DFT results

| Compound | Space group | Functional | Remark | ΔHf [eV per atom] |
|---|---|---|---|---|
| Hg2ZnSSe2 | P3m1 | DFT-r2SCAN | - | -0.4 |
| TaNiSi | F-43m | DFT-HSE06 | - | -0.4 |
| ScZrRhCu | F-43m | BLYP | doubtful: it includes the strain energy of another functional's geometry | -0.6 |
| Cd5ZnSe2S2Te2 | Cm | rev-vdW-DF2 | - | -0.6 |
| LuScCu2O4 | P-3m1 | r2SCAN+D3(BJ) | - | -2.6 |
| Y2B2O4SeS | Cm | r2SCAN+D3(BJ) | - | -2.8 |
| Sc2In3AlN6 | C2/m | DFT-r2SCAN | - | -0.8 |
| NbMo2CN2 | Amm2 | optB86b-vdW | doubtful: it includes the strain energy of another functional's geometry | -0.8 |
| CdZnSi2SbP3 | P1 | DFT-PBEsol | - | -0.1 |
| CdGe2Cl6 | C2/m | rVV10 | - | -1.1 |
| CuZnScSe3 | Cm | DFT-HSE06 | - | -1.1 |
| MgZn3S2Te2 | R3m | DFT-r2SCAN | - | -0.8 |
| K2InBiI4Br2 | P1 | DFT (LDA) | - | -1.3 |
| ScAuPtZn | F-43m | DFT-HSE06 | - | -0.8 |
| Ti6AlSiC4 | P-6m2 | DFT-PBEsol | - | -0.9 |
| TaTiPd2Cu2Al2 | P-4m2 | DFT-r2SCAN | - | -0.4 |
| ordered Hg0.5Zn0.5S | I-42d | WC | doubtful: it includes the strain energy of another functional's geometry | -0.5 |
| YCuTe2 | P3m1 | PET-OMAD-S (machine-learned potential) | - | -0.9 |
| MgHfIrRh | F-43m | DFT-HSE06 | - | -1.0 |
| EuIrCuZn | R3m | DFT-PBEsol | - | -0.2 |
| MgSi2O5 | Cmcm | DFT-PBEsol | - | -2.7 |
| Mg2SnGeP4 | I-4 | DFT-PBEsol | - | -0.3 |
| InGaAl2Sb2As2 | Cm | MACE-MPA-0 (machine-learned potential) | - | 0.0 |
| CaPb3Se4 | Cmmm | DFT-PBEsol | - | -0.9 |